First-principles data

C22H32N2O5 (P1); r2SCAN+rVV10; dE_g/dP: -179 meV/GPa; theoretical ∂E$_g$/∂(ln V): 1.67 eV; theoretical hydrostatic deformation potential of the lowest direct gap (dE/d ln V): 0.87 eV; hydrostatic bulk modulus: 9.3 GPa
Y2Pt3Al4Ge (P-4m2); r2SCAN; CIE L*: 80; color coordinate a*: 0.00; CIELAB yellow-blue coordinate b*: 9; C*: 9